| compound | symmetry | case | method | remark | quadrupole coupling constant eQV_zz/h of ¹³⁷Ba [MHz] | asymmetry parameter η |
|---|---|---|---|---|---|---|
| monoclinic HfO2 | P21/c | Ba on Hf's site next to Ta on Hf's site, charge -2, spin 1/2, about C1 symmetry, nucleus: Ba with 7 O at 2.36 to 2.59 Å, part of the defect, 3.35 Å from the atom with the most spin | HSE06 | the sign means little, as η is near 1 | -86.5 | 0.91 |